First-principles data

a mean-field microkinetic model on RPBE//rev-vdW-DF2 (worse than guessing on published processes) run on ABC-type thermal ALD of Ru on Ru(0001) (A = Ru(acac)3, B = O2, C = CH3OH), doses: 10 Pa for 2 s then 100 Pa for 10 s then 100 Pa for 10 s, with 5 s purges, acac: acetylacetonate (remark: this model missed its lab check; the model has no sink for the precursor's carbon, so any that stays limits growth; no growth of Ru, with solid RuO2 favoured; that may be false, as this functional puts deposition too far uphill) finished: net Ru growth per cycle (100 °C) = 0.00 atoms/nm², net Ru growth per cycle (200 °C) = 0.00 atoms/nm², net Ru growth per cycle (300 °C) = -0.024 atoms/nm²